Simulation summary

uncharged 180° domain wall in an NbOI2-type monolayer of NbOBr2, at +4% strain along the metal-oxygen chain axis with the other axis held, started within a pair of chains, two walls per 4 cells
functional: DFT-PBEsol
remark: not checked against measurements; the wall may be at a saddle, and functionals differ widely
σ$_{DW}$ (negative if stripe domains are more stable): 2.58 meV/Å
wall width (from the steepest gradient between rows): 3.0 Å
ratio of the peak polar displacement between domain walls to that of the monodomain layer: 1

an uncharged 180° domain wall in an SnS-type monolayer of SnS, at +4% strain along the armchair axis with the other axis held, started on a row with an upper metal, two walls per 6 cells
functional: DFT (LDA)
remark: not checked against measurements; the wall may be at a saddle, and functionals differ widely
σ$_{DW}$ (negative if stripe domains are more stable): 16.87 meV/Å
ratio of the peak polar displacement between domain walls to that of the monodomain layer: 0.22